Calculated properties

Within HSE06@PBE, Si3GeO8 (space group P1) is found to have a computed widest gap near the Fermi level of 6.713 eV and a computed gap between filled and empty levels of 6.713 eV. Within DFT-PBE, a thin (0001)-oriented layer of Al2O3 (about 11 Å thick) is found to have an ionization potential of 6.6 eV. Within DFT-PBE, GaIn2AsSb2(010) (space group Imm2) (13.5 Å film) is found to have a work function of 4.5 eV. The (010) surface of TiO2 (space group Pnma) (3.7 Å film) was studied in RPBE+U (remark: doubtful: it includes the strain energy of another functional's geometry), where its surface energy equals 0.3 J/m2. Experiment gives TiO2 (rutile, P42/mnm) a mean surface energy of 2.2 J/m² (surface enthalpy). Within HSE06@PBE, the (100) surface of KO3Cl (space group Pnma) (6.9 Å film) is found to have an electron affinity of 0.8 eV. Zr3N2(0001) (space group R-3c) (7.9 Å film) was studied in DFT-PBE, where its surface energy equals 2.3 J/m2. CsCNO (space group Pnma) was studied in MACE-MPA-0 (machine-learned potential), where its volume equals 25 Å³/atom. Within DFT-PBEsol, loellingite FeAs2(100) (10.5 Å film) (remark: doubtful) is found to have a work function of 4.7 eV. Within DFT-PBE, a Cu dopant on a Co site (CuCo) (next to 8 Co and 4 Ta) in ordered Ta0.5Nb0.5Co3 (space group P4/mmm) (16.7% Cu) is found to have a lattice constant a of 3.714 Å, a lattice constant c of 7.077 Å, a mean distance from the doped site to its 12 nearest neighbours of 2.584 Å and a change in volume per atom of 1.865 %. AlRu2Nb (space group P4/mmm) was studied in DFT-PBE, where its elastic constant C13 equals 141.7 GPa, its elastic constant C33 equals 397.3 GPa, its elastic constant C44 equals 99.54 GPa, its Poisson's ratio (Hill average) equals 0.286, its longitudinal speed of sound in a polycrystal equals 6.387 km/s and its transverse speed of sound in a polycrystal equals 3.494 km/s. A Ga dopant on a Si site (GaSi) (3-fold site) in Si2CGe (space group P3m1) (1 in 18) was studied in MACE-MPA-0 (machine-learned potential) (remark: doubtful: it relaxed to a cell whose proportions differ from the given one's by over 8%), where its substitution energy equals -0.2 eV. Within PW91, the (010) surface of TiSi (space group Cmmm) (22.7 Å film) (remark: doubtful: it includes the strain energy of another functional's geometry) is found to have a surface energy of 1.1 J/m2. Within DFT (LDA), the neutral O vacancy (VO) (site 4 of 4) in akdalaite (HAl5O8) (28-atom cell, from the pure elements) (remark: doubtful: it includes the strain energy of another functional's geometry) is found to have a formation energy of 7.4 eV. rhombohedral Bi(0001) (7.8 Å film) was studied in DFT-PBEsol (remark: doubtful), where its work function equals 4.2 eV. When Bi (R-3m) is measured, the work function is 4.4 eV (average of many determinations). Within DFT-PBEsol, a neutral Mo interstitial (Mo_i) in MoPAs (space group Cm) (36-atom cell) is found to have a density of states within about 0.4 eV of the Fermi level of 0.379 states/eV per atom. CsCl-type AlRu(110) (10.5 Å film) was studied in AM05, where its surface energy equals 2.7 J/m2. Within DFT (LDA), PdPtSe2S2(001) (space group P21/c) (5.6 Å film) is found to have a computed band gap of 0.8 eV. TiSiC2(11-20) (space group P3m1) (8.1 Å film) was studied in DFT-PBEsol, where its mean distance to the nearest neighbour equals 1.877 Å, its distance between the film's outermost nuclei equals 6.798 Å and its shortest distance between two atoms equals 1.792 Å. The (110) surface of SnSe2 (space group I-42d) (22.3 Å film) was studied in PW91 (remark: doubtful: it includes the strain energy of another functional's geometry), where its surface energy equals 0.4 J/m2. Within PET-OMAD-S (machine-learned potential), Ga2InP3(010) (space group Imm2) (17.7 Å film) is found to have a surface energy of 0.8 J/m2. The (10-10) surface of HgZnSe2 (space group P63mc) (10.8 Å film) was studied in PBE+D4 (remark: doubtful: it includes the strain energy of another functional's geometry), where its surface energy equals 0.4 J/m2. fcc Ag was studied in DFT-PBEsol, where its Poisson's ratio (Hill average) equals 0.344, its longitudinal speed of sound in a polycrystal equals 4.054 km/s, its transverse speed of sound in a polycrystal equals 1.974 km/s and its elastic Debye temperature equals 258.6 K. In experiments on it, the Poisson's ratio is 0.38 (fcc), the longitudinal speed of sound is 3600 m/s (typical value), the transverse speed of sound is 1600 m/s and the Debye temperature is 225 K (fcc). ScPb2NbO6 (space group Pmm2) was studied in MACE-MPA-0 (machine-learned potential), where its volume equals 14 Å³/atom. Within DFT-PBE, CsI3(001) (space group Pnma) (5.0 Å film) (remark: doubtful: it includes the strain energy of another functional's geometry) is found to have a surface energy of 0.1 J/m2.